Computed values

Within DFT-r2SCAN, the Al1 Ge1 Sr1(11-20) surface in P-6m2 (film thickness 4.3 Å) is found to have a WF of 3.50 eV.